| Formula | Symmetry | Method | Result |
|---|---|---|---|
| Tl2CoBr2F2 | C2/m | r2SCAN+U+rVV10 shifted to the HSE06 gap | principal refractive index at 589 nm (axis inclined 48° to c) 2.06; refractive index along the b axis at 589 nm 2.08; index of refraction at 589 nm along a principal axis tilted 15° from a 2.12 |
| Cl5Rb6 | #12 | r2SCAN+rVV10 shifted to the HSE06 gap | refractive index n along [100] at λ = 589 nm 1.15; n(589 nm, E ⊥ ab) 1.43; refractive index along the b axis at 589 nm 1.56 |
| BiCl2Zr | #2 | r2SCAN+rVV10 shifted to the HSE06 gap | n at 589 nm 2.89 |
| Li6O6Os | #148 | r2SCAN shifted to the HSE06 gap | n at 589 nm 1.06 |
| IrO6RhSr | #149 | r2SCAN shifted to the HSE06 gap | refractive index at 589 nm (E ⊥ c) 2.19; refractive index n in the crystallographic c direction at λ = 589 nm 1.94 |
| Cl10K4OOs2 | #139 | r2SCAN shifted to the HSE06 gap+SOC | n at 589 nm 2.88 |
| Cl7Cu2Pb2 | #12 | r2SCAN+rVV10 shifted to the HSE06 gap | n at 589 nm 1.32 |
| LaO3 | #63 | r2SCAN shifted to the HSE06 gap | refractive index n along [100] at λ = 589 nm 2.36; refractive index along the b axis at 589 nm 2.69; refractive index n in the crystallographic c direction at λ = 589 nm 4.69 |
| Ba2CoO6Sb | #12 | r2SCAN+U shifted to the HSE06 gap | refractive index along the b axis at 589 nm 2.08; principal refractive index at 589 nm (axis inclined 32° to c) 2.12; index of refraction at 589 nm along a principal axis tilted 52° from a 2.28 |
| IrK2Li2O4 | #12 | r2SCAN shifted to the HSE06 gap | n at 589 nm 1.50 |
| Ag2GeSiTe4 | #42 | r2SCAN+rVV10 shifted to the HSE06 gap | n at 589 nm 2.94 |
| CeMoO8Zr2 | #65 | r2SCAN+U shifted to the HSE06 gap | n at 589 nm 2.38 |